Relaxed structures from a DFT study of the step O-H* + MoO2Cl2 → O-MoO2Cl* + HCl on hydroxylated bixbyite Y2O3(111), with 3.1 bridging OH per nm²

They can include metastable forms, forms that only their symmetry keeps from distorting, and reference structures, such as a clean host or a free molecule. Many lattices were held, and may come from another functional. Learned potentials proposed many of the starting structures, and made any amorphous part.

A slab (1 Cl, 11 H, 1 Mo, 80 O and 48 Y atoms), relaxed in r2SCAN+rVV10 with the first 49 atoms held:
141
Lattice="14.9658 0 0 -7.4829 12.9608 0 0 0 24" pbc="T T F"
H -1.825 3.313 4.752
H 5.525 9.718 4.751
H -3.696 12.884 4.75
H 0.259 6.599 4.903
H -1.896 9.438 4.902
H 1.63 9.884 4.905
O -1.912 3.443 5.699
O 5.454 9.578 5.698
O -3.539 12.894 5.697
O 0.044 6.606 5.839
O -1.782 9.615 5.839
O 1.737 9.692 5.84
O 3.625 6.319 6.323
O -3.821 6.657 6.323
O 0.195 12.936 6.323
O 10.947 0.073 6.521
O 9.253 3.142 6.521
O 2.074 3.438 6.52
O 5.58 3.372 6.522
O 7.615 6.438 6.522
O 9.425 9.44 6.52
Y -1.958 5.546 6.835
Y 3.656 8.487 6.836
Y -1.699 11.879 6.835
Y 7.326 2.067 6.912
Y 9.509 5.306 6.912
Y 5.612 5.577 6.912
Y 3.739 2.058 6.989
Y 11.31 2.204 6.99
Y 7.398 8.688 6.99
Y -0.001 8.637 7.112
Y 1.765 5.472 7.176
Y -3.624 8.691 7.176
Y 1.857 11.748 7.177
Y 0.221 2.395 7.253
Y -5.519 11.567 7.255
Y 5.295 11.95 7.254
O 1.839 0.818 7.525
O 13.334 1.179 7.525
O 7.274 10.954 7.526
O 5.481 0.798 7.837
O 11.531 4.343 7.836
O 5.435 7.81 7.837
O -0.264 4.528 7.868
O 3.69 10.464 7.868
O -3.429 10.92 7.868
O -1.657 7.545 8.051
O 1.773 7.75 8.052
O -0.12 10.617 8.052
O 7.564 2.331 9.055
O 5.708 5.249 9.066
O 9.171 5.425 9.068
O 11.024 1.921 9.215
O 3.64 2.446 9.232
O 7.793 8.576 9.246
O 2.043 5.161 9.397
O -4.045 8.606 9.417
O 1.997 12.154 9.382
O 0.229 2.149 9.482
O -5.733 11.673 9.493
O 5.502 12.082 9.478
Y 7.244 10.666 9.845
Y 2.101 0.944 9.863
Y 5.614 1.344 9.943
Y 13.092 1.342 9.851
Y 10.987 4.176 9.924
Y 5.845 7.423 9.944
Y 0 4.326 10.074
Y 7.486 4.326 10.12
Y -3.734 10.781 10.099
Y 3.73 10.802 10.068
Y 9.126 1.219 10.222
Y 3.972 4.446 10.244
Y 1.87 7.294 10.291
Y 9.357 7.3 10.304
Y -2.115 7.689 10.31
Y 0.238 10.946 10.268
O -1.726 9.902 10.645
O 12.929 3.465 10.745
O -0.241 6.495 10.683
O 1.977 9.516 10.653
O 5.479 9.463 10.744
O 4.02 0.008 10.765
O 7.194 0.071 10.916
O 11.311 6.159 10.921
O 3.945 6.709 10.945
O 5.786 3.236 11.148
O 9.274 3.382 11.13
O 7.408 6.352 11.176
O 13.173 0.86 12.084
O 1.638 1.122 12.088
O 7.592 11 12.076
O 9.545 0.828 12.316
O 0.289 4.12 12.268
O 3.439 4.295 12.345
O 3.759 11.135 12.276
O -4.018 10.605 12.362
O 9.567 7.847 12.482
O 1.628 7.469 12.607
O 0.24 10.683 12.582
O -1.927 7.804 12.667
Y -1.74 3.113 12.947
Y -0.21 6.234 12.921
Y 2.177 9.654 12.898
Y -1.863 10.062 12.906
Y -0.008 0.026 13.033
Y 5.586 9.863 12.951
Y -3.869 12.907 12.98
Y 3.647 6.432 13.183
Y 11.23 6.38 13.157
Y 0.103 12.932 13.167
Y 11.316 0.141 13.328
Y 9.352 3.014 13.285
Y 1.952 3.087 13.327
Y 5.45 3.331 13.303
Y 7.636 6.566 13.332
Y 9.058 9.81 13.291
O -2.022 5.127 13.603
O 9.353 5.195 13.634
O 3.997 8.573 13.634
O -1.923 12.21 13.561
O 7.345 2.191 13.673
O 5.702 5.503 13.693
O 3.81 1.974 13.846
O 11.364 2.304 13.839
O 7.228 8.673 13.791
O -0.05 2.037 14.306
O 5.744 11.901 14.302
O -5.745 12.066 14.262
O 1.85 5.228 14.444
O 2.026 12.016 14.46
H -0.274 2.041 15.241
H 5.856 11.7 15.236
H -5.578 11.986 15.205
O -2.137 9.506 15.263
H 1.765 5.353 15.394
O -3.649 7.183 15.441
H 1.946 11.875 15.407
O -4.934 9.637 15.479
Mo -3.515 8.795 16.03
Cl -3.328 8.842 18.29

A slab (1 Cl, 11 H, 1 Mo, 80 O and 48 Y atoms), relaxed in rev-vdW-DF2 with the first 49 atoms held:
141
Lattice="14.9658 0 0 -7.4829 12.9608 0 0 0 24" pbc="T T F"
H -1.825 3.313 4.752
H 5.525 9.718 4.751
H -3.696 12.884 4.75
H 0.259 6.599 4.903
H -1.896 9.438 4.902
H 1.63 9.884 4.905
O -1.912 3.443 5.699
O 5.454 9.578 5.698
O -3.539 12.894 5.697
O 0.044 6.606 5.839
O -1.782 9.615 5.839
O 1.737 9.692 5.84
O 3.625 6.319 6.323
O -3.821 6.657 6.323
O 0.195 12.936 6.323
O 10.947 0.073 6.521
O 9.253 3.142 6.521
O 2.074 3.438 6.52
O 5.58 3.372 6.522
O 7.615 6.438 6.522
O 9.425 9.44 6.52
Y -1.958 5.546 6.835
Y 3.656 8.487 6.836
Y -1.699 11.879 6.835
Y 7.326 2.067 6.912
Y 9.509 5.306 6.912
Y 5.612 5.577 6.912
Y 3.739 2.058 6.989
Y 11.31 2.204 6.99
Y 7.398 8.688 6.99
Y -0.001 8.637 7.112
Y 1.765 5.472 7.176
Y -3.624 8.691 7.176
Y 1.857 11.748 7.177
Y 0.221 2.395 7.253
Y -5.519 11.567 7.255
Y 5.295 11.95 7.254
O 1.839 0.818 7.525
O 13.334 1.179 7.525
O 7.274 10.954 7.526
O 5.481 0.798 7.837
O 11.531 4.343 7.836
O 5.435 7.81 7.837
O -0.264 4.528 7.868
O 3.69 10.464 7.868
O -3.429 10.92 7.868
O -1.657 7.545 8.051
O 1.773 7.75 8.052
O -0.12 10.617 8.052
O 7.567 2.331 9.059
O 5.706 5.247 9.071
O 9.17 5.427 9.072
O 11.024 1.921 9.219
O 3.64 2.446 9.235
O 7.792 8.576 9.249
O 2.044 5.159 9.4
O -4.047 8.606 9.42
O 1.998 12.155 9.386
O 0.228 2.149 9.485
O -5.733 11.674 9.497
O 5.503 12.081 9.481
Y 2.101 0.945 9.869
Y 5.614 1.343 9.947
Y 13.092 1.342 9.857
Y 10.988 4.177 9.929
Y 5.843 7.423 9.948
Y 7.245 10.665 9.851
Y 0.001 4.325 10.08
Y 7.486 4.326 10.128
Y -3.735 10.781 10.105
Y 3.73 10.803 10.074
Y 9.128 1.219 10.233
Y 3.971 4.445 10.255
Y 1.871 7.293 10.296
Y 9.356 7.301 10.315
Y -2.115 7.69 10.316
Y 0.237 10.947 10.273
O -0.241 6.495 10.691
O 1.977 9.517 10.66
O -1.727 9.903 10.652
O 4.021 0.008 10.775
O 12.929 3.466 10.756
O 5.479 9.462 10.756
O 7.194 0.072 10.929
O 11.311 6.158 10.933
O 3.945 6.709 10.958
O 9.276 3.385 11.144
O 5.788 3.232 11.162
O 7.404 6.352 11.188
O 13.17 0.855 12.095
O 1.635 1.126 12.098
O 7.599 10.999 12.088
O 9.549 0.828 12.329
O 0.291 4.12 12.277
O 3.758 11.136 12.286
O 3.437 4.292 12.356
O -4.018 10.605 12.372
O 9.566 7.851 12.492
O 1.629 7.469 12.614
O 0.239 10.684 12.59
O -1.926 7.803 12.677
Y -0.21 6.234 12.932
Y 2.176 9.654 12.909
Y -1.864 10.062 12.919
Y -0.008 0.026 13.05
Y -1.74 3.112 12.961
Y 5.586 9.862 12.966
Y -3.869 12.909 12.994
Y 3.645 6.432 13.2
Y 11.23 6.383 13.172
Y 0.105 12.932 13.184
Y 9.355 3.017 13.303
Y 1.952 3.087 13.349
Y 5.451 3.329 13.321
Y 7.633 6.565 13.347
Y 9.059 9.811 13.315
Y 11.316 0.14 13.351
O -2.022 5.126 13.62
O -1.924 12.211 13.58
O 7.349 2.19 13.696
O 9.352 5.199 13.657
O 5.699 5.5 13.714
O 3.997 8.574 13.655
O 7.229 8.673 13.816
O 3.809 1.975 13.872
O 11.365 2.303 13.865
O -0.053 2.038 14.33
O 5.745 11.896 14.327
O -5.741 12.071 14.285
O 1.85 5.231 14.469
O 2.023 12.015 14.486
H -5.573 11.996 15.239
H -0.28 2.043 15.275
O -2.126 9.508 15.284
H 5.857 11.692 15.27
H 1.767 5.357 15.429
H 1.941 11.875 15.443
O -3.643 7.173 15.47
O -4.938 9.635 15.515
Mo -3.507 8.793 16.068
Cl -3.303 8.847 18.332

A slab (1 Cl, 11 H, 1 Mo, 80 O and 48 Y atoms), relaxed in PBEsol with the first 49 atoms held:
141
Lattice="14.9658 0 0 -7.4829 12.9608 0 0 0 24" pbc="T T F"
H -1.825 3.313 4.752
H 5.525 9.718 4.751
H -3.696 12.884 4.75
H 0.259 6.599 4.903
H -1.896 9.438 4.902
H 1.63 9.884 4.905
O -1.912 3.443 5.699
O 5.454 9.578 5.698
O -3.539 12.894 5.697
O 0.044 6.606 5.839
O -1.782 9.615 5.839
O 1.737 9.692 5.84
O 3.625 6.319 6.323
O -3.821 6.657 6.323
O 0.195 12.936 6.323
O 10.947 0.073 6.521
O 9.253 3.142 6.521
O 2.074 3.438 6.52
O 5.58 3.372 6.522
O 7.615 6.438 6.522
O 9.425 9.44 6.52
Y -1.958 5.546 6.835
Y 3.656 8.487 6.836
Y -1.699 11.879 6.835
Y 7.326 2.067 6.912
Y 9.509 5.306 6.912
Y 5.612 5.577 6.912
Y 3.739 2.058 6.989
Y 11.31 2.204 6.99
Y 7.398 8.688 6.99
Y -0.001 8.637 7.112
Y 1.765 5.472 7.176
Y -3.624 8.691 7.176
Y 1.857 11.748 7.177
Y 0.221 2.395 7.253
Y -5.519 11.567 7.255
Y 5.295 11.95 7.254
O 1.839 0.818 7.525
O 13.334 1.179 7.525
O 7.274 10.954 7.526
O 5.481 0.798 7.837
O 11.531 4.343 7.836
O 5.435 7.81 7.837
O -0.264 4.528 7.868
O 3.69 10.464 7.868
O -3.429 10.92 7.868
O -1.657 7.545 8.051
O 1.773 7.75 8.052
O -0.12 10.617 8.052
O 7.556 2.329 9.041
O 5.711 5.26 9.053
O 9.18 5.422 9.055
O 11.031 1.927 9.199
O 3.641 2.437 9.214
O 7.785 8.581 9.23
O 2.038 5.159 9.379
O -4.039 8.611 9.401
O 1.998 12.147 9.368
O 0.23 2.151 9.461
O -5.73 11.67 9.473
O 5.497 12.081 9.458
Y 2.105 0.939 9.839
Y 13.094 1.347 9.828
Y 7.238 10.666 9.821
Y 5.613 1.341 9.928
Y 10.991 4.176 9.909
Y 5.844 7.427 9.929
Y 0.002 4.32 10.057
Y 7.488 4.327 10.088
Y -3.733 10.783 10.083
Y 3.73 10.808 10.053
Y 9.123 1.221 10.183
Y 3.976 4.446 10.205
Y 1.87 7.277 10.267
Y 9.359 7.299 10.27
Y -2.119 7.7 10.293
Y 0.244 10.95 10.255
O 1.979 9.508 10.626
O -1.725 9.91 10.629
O 4.013 0.006 10.737
O 12.937 3.462 10.718
O -0.245 6.49 10.656
O 5.476 9.472 10.72
O 7.204 0.069 10.881
O 11.31 6.169 10.887
O 3.94 6.699 10.907
O 5.783 3.242 11.098
O 9.27 3.378 11.081
O 7.416 6.354 11.127
O 7.587 11.003 12.042
O 13.176 0.864 12.052
O 1.638 1.12 12.054
O 0.289 4.131 12.245
O 9.546 0.843 12.26
O 3.449 4.287 12.291
O -4.011 10.604 12.334
O 3.738 11.125 12.262
O 9.56 7.848 12.432
O 1.631 7.447 12.565
O -1.924 7.807 12.627
O 0.255 10.687 12.564
Y 2.177 9.614 12.831
Y -1.736 3.115 12.908
Y -0.228 6.236 12.862
Y 5.576 9.866 12.915
Y -1.858 10.077 12.869
Y -3.869 12.906 12.938
Y -0.009 0.029 12.993
Y 3.657 6.416 13.135
Y 11.224 6.384 13.107
Y 0.111 12.95 13.126
Y 9.351 3.018 13.224
Y 5.452 3.334 13.241
Y 9.045 9.81 13.233
Y 11.303 0.159 13.282
Y 1.967 3.086 13.277
Y 7.639 6.566 13.268
O -2.032 5.132 13.539
O -1.916 12.219 13.496
O 7.347 2.203 13.605
O 9.353 5.2 13.567
O 5.71 5.498 13.626
O 3.998 8.558 13.57
O 7.225 8.668 13.722
O 3.82 1.976 13.779
O 11.359 2.316 13.771
O -0.044 2.042 14.248
O 5.735 11.906 14.243
O -5.744 12.063 14.2
O 1.939 5.196 14.404
O 2 12.195 14.455
H -5.568 11.922 15.145
H -0.255 2.044 15.196
O -2.193 9.537 15.213
H 5.841 11.714 15.19
H 1.849 5.326 15.362
O -3.684 7.2 15.378
O -4.994 9.648 15.438
H 1.92 12.03 15.408
Mo -3.566 8.811 15.98
Cl -3.367 8.85 18.231
